surface reaction Si3H8(ads) → SiH3SiHSiH3(ads) + H(ads) on Ni/Si-terminated NiSi(111) initially covered with 6.9 Cl adatoms per nm², lateral cell area: 1.16 nm²; optB88-vdW//rev-vdW-DF2 (remark: not checked against measurements; an adsorbed state may be short-lived; the layer rearranges into a higher form than its reference, and a lower one may exist); ΔE_rxn (species adsorbed separately) 0.02 eV